Calculated properties

At the HSE level, the (112̄0) facet of MgCuP in P6₃mc, no. 186 (3.9 Å film) shows a theoretical minimum direct band gap of 0.864 eV.
At the HSE level, a film with its surfaces parallel to the (010) planes of HCdOF (about 11 Å thick (on the ordered crystal's own axes), with Br for the outermost F) shows a theoretical minimum direct band gap of 2.467 eV.
At the r²SCAN level, the (010) surface of CsAsH2 in Cm (14.8 Å film) shows a theoretical minimum direct band gap of 2.303 eV.
At the HSE level, the (112̄0) facet of CdHg₃Se₂Te₂ in R3m, no. 160 (4.5 Å film) shows a theoretical minimum direct band gap of 2.076 eV.